Calculated properties

When SrZnS2O8 [P-3] is calculated with HSE06, the electron effective mass m* is 0.52 m_e. When C₂H₈ClNOGe [P1̄] (at a pressure of 4.5 GPa) is calculated with rVV10, the electron effective mass m* is 1.24 m_e. We ran MS2 on Ga2Al2As3Sb [R3m] and found that its electron effective mass m* is 0.07 m_e. When H₆PdRb₂ [Fm3̄m] (under biaxial strain of +1% in the (001) plane, other dimensions fixed) is calculated with r2SCAN (remark: doubtful), the electron effective mass m* is 0.70 m_e. We ran vdW-DF-C09 on CsH₂O₈P₂Sc [P2₁/c] (uniaxial [100] strain of +3%) and found that its electron effective mass m* is 5.09 m_e. When MgHg2Zn3S6 [Cm] is calculated with LDA, the electron effective mass m* is 0.13 m_e. When W3CrO12 [Cm] (at 20 GPa) is calculated with PBEsol (remark: doubtful), the electron effective mass m* is 0.90 m_e. We ran GLLB-SC on Hg2GeTe4 [I-42m] and found that its electron effective mass m* is 0.08 m_e.